DFT results

Mo3O3N (space group P6_3/m, No. 176) / PBEsol / atomic volume 12 Å^3/atom
Ta7Rh6B8 (space group P6/m, No. 175) / r2SCAN, with independent particles / optical constant k of the film at 193 nm 2.26 / n_film(193 nm) 1.82 / thickness for OD 3 at 193 nm 47 nm
CaThV2O8 (space group I-4m2) / r2SCAN+U / calculated energy gap 3.5 eV
HfNb2O7 (space group C2/c) / HSE06 / calculated energy gap 4.5 eV
AlTaO4 (space group I4_1md, No. 109) / r2SCAN, quasi-harmonic to first order / α_V/3 at 300 K (r2SCAN) 4.8 ×10⁻⁶ K⁻¹ / linear thermal expansivity α averaged from 300 K to 1000 K using the r2SCAN meta-GGA 6.3 ×10⁻⁶ K⁻¹ / r2SCAN-calculated mean Grüneisen constant at 300 K 1.17 / α_V B_T (300 K, r²SCAN) 3.33 MPa/K
Zn3InNS3 (space group R3m), temperature: 300, grain: 20 / Boltzmann equation in r2SCAN+rVV10 / lattice thermal conductivity (κ_xx + κ_yy + κ_zz)/3 at 300 K (r2SCAN, BTE) 28.54 W/(m K) / minimum principal component of κ_ph(300 K) from the BTE at the r²SCAN level 21.00 W/(m K) / lattice thermal conductivity anisotropy ratio κ_max/κ_min at 300 K (BTE, r2SCAN) 1.54 / mean phonon Γ/ω at 300 K (r2SCAN BTE) 0.88 % / relative coherence contribution to the lattice thermal conductivity at 300 K (BTE, r2SCAN) 0.39 % / average lattice thermal conductivity at 300 K for a grain size of 20 nm (r2SCAN+rVV10) 4.36 W/(m K)
rock-salt BaS (space group Fm-3m, No. 225) / r²SCAN / ΔH_f -2.4 eV atom⁻¹ [experimental value: formation enthalpy -111 kcal/mol, or -2.407 eV/atom]
ilmenite-type ZnGeO3 (space group R-3) / r²SCAN / κ_L along a at 300 K (BTE, r2SCAN) 10.66 W/(m K) / BTE-calculated b-direction phonon thermal conductivity κ_ph at 300 K in r2SCAN 10.66 W/(m K) / lattice contribution to the c-axis thermal conductivity at 300 K from Boltzmann transport theory at the r2SCAN level 7.15 W/(m K) / thermal-conductivity-weighted median phonon mean free path at 300 K from r2SCAN BTE calculations 43.8 nm / average lattice thermal conductivity κ_L at 300 K without isotope scattering (Boltzmann transport equation, r2SCAN) 9.66 W/(m K) / r2SCAN BTE 4ph share of heat-carrying phonon scattering at T = 300 K 10.4 %